Formula & System & Theory & Smallest bond length d(Ir–Ir) [Å] & Largest bonded Ir–Ir distance [Å] & Ir(surface)-O(adsorbate) bond distance [Å] \\
\hline
clean Ir(111) & surface Ir atom (bonded to 9 Ir, and to O of the adsorbate; level with the adsorbate-free surface's top heavy atom; one of 3 alike) beside intact adsorbed Ir(acac)3, coverage 0.63 per nm² & r2SCAN+rVV10 & 2.62 & 2.83 & 2.07 \\